DFT results

Compound  Space group  System  Theory  Remark  Result
K2NiPbN6O12  Fm-3  -  HSE  -  theoretical widest gap near the Fermi level 3.198 eV; theoretical gap between filled and empty levels 3.198 eV; largest spin moment on one atom 1.634 μB
AlZr4  No. 87  -  r2SCAN+rVV10  -  density of states within about 0.2 eV of the Fermi level 1.191 states/eV per atom
Zn2Cd3Se4Te  No. 8  v_Cd^0 center (site 3 of 3), 30-atom supercell, referenced to the pure elements  r²SCAN  -  defect formation energy 2.1 eV
CaH4O2Br2  No. 12  -  MACE-MPA-0 (machine-learned potential)  doubtful  energy of formation -1.6 eV/atom
TiZr2HfS8  No. 6  two-dimensional crystal, 1L nanosheet  optB88-vdW  -  theoretical smallest direct gap 0.759 eV
SnMn2ZnO6  No. 146  Mn_Sn^0 center, calculated in a cell of 40 atoms  GGA-PBEsol  -  net spin moment of the cell 35 μB; largest spin moment on one atom 3.835 μB
Cu3Ag2Co2  No. 12  -  MACE-MPA-0 (machine-learned potential)  -  energy of formation 0.2 eV/atom
ZnPbSeTe  No. 156  two-dimensional crystal, 1L nanosheet  r2SCAN+rVV10  -  theoretical smallest direct gap 1.581 eV
Al2Co3B2(100) surface  No. 65  7.3 Å thin film  vdW-DF-C09  doubtful: it includes the strain energy of another functional's geometry  surface energy 3.2 J/m2
MgGeO3 ilmenite  -  Co_Mg center, 1 in every 8 substituted  PBEsol+DMFT  -  largest lasting moment of a d shell in the paramagnet 2.875 μB; largest instantaneous moment of a d shell 2.898 μB
NdNaSe2  No. 166  -  mTASK  -  net moment 0.8 μB/atom
Al2YLaO6  No. 44  v_Al^0 center, calculated in a cell of 40 atoms  r²SCAN  -  mean outward shift of the defect site's first shell of neighbours 0.124 Å; largest shift of a host atom 0.234 Å
NiCo2Ru  No. 187  -  SevenNet-l3i5 (machine-learned potential)  without LO-TO splitting  top optical phonon 288 cm-1
Pd2HfSr(110) surface  No. 123  9.6 Å thin film  optB88-vdW  -  density of states within about 0.2 eV of the Fermi level 0.709 states/eV per atom
Ru11Rh3  P3m1  Cu substituting for Rh (site 2 of 3), 16.7% Cu  GGA-PBEsol  doubtful: the differences between the cells may be largely numerical noise or rounding  density of states within about 0.4 eV of the Fermi level 0.916 states/eV per atom
CuAu2Sr  No. 166  -  r²SCAN  -  density of states within about 0.4 eV of the Fermi level 0.269 states/eV per atom
Al3InP3As(010) surface  No. 8  7.9 Å thin film  GGA-PBEsol  -  surface energy 0.8 J/m2
TlHfS2Cl  P21/m  (100) surface, 16.0 Å film  HSE  -  electron affinity 3.8 eV
Rh5CoAl4  P4/mmm  (110) surface, 8.3 Å film  GGA-PBEsol  -  mean distance to the nearest neighbour 2.512 Å; distance between the film's outermost nuclei 6.476 Å; shortest distance between two atoms 2.466 Å
Al5GaCo6(010) surface  No. 65  18.0 Å thin film  GGA-PBEsol  -  work function 4.9 eV
Ti13La2Se12  No. 1  dopants on nearby sites  r²SCAN  doubtful: the cells may differ in a second way, such as a distortion that only some of them made, so their differences needn't come from the stated change  density of states within about 0.4 eV of the Fermi level 0.765 states/eV per atom
TaAgCaS4  No. 63  Na_Ca center, 1 in every 4 substituted  HSE  -  theoretical widest gap near the Fermi level 2.683 eV; theoretical gap between filled and empty levels 0.000 eV
Pt2Hf2Se3Te5  No. 8  Sb_Te center (site 4 of 5), with 20% antimony  DFT-LDA  -  density of states within about 0.4 eV of the Fermi level 0.294 states/eV per atom
Sn2HfS3Se3  -  Pb_Sn center (next to 4 S and 2 Se) in a sheet, with 16.7% lead  HSE  -  height between the outermost atoms 3.105 Å; mean distance from the doped site to its 6 nearest neighbours 2.715 Å; change in area per atom 0.911 %